{"formula": "beta-Ga2O3", "sg": "C2/m, monoclinic", "case": "S incorporated on the O sublattice, neutral defect on the three-coordinate oxygen site bonded to two octahedral gallium atoms", "xc": "DFT-HSE06", "nearest-neighbor S–Ga distance [Å]": 2.18, "radial force constant of the shortest S–Ga pair [eV/Å²]": 11.2, "2nd to 3rd shortest S–Ga interatomic distance [Å]": 2.27, "bond-stretching force constant between sulfur and each of its 2nd to 3rd closest gallium atoms [eV/Å²]": 7.5}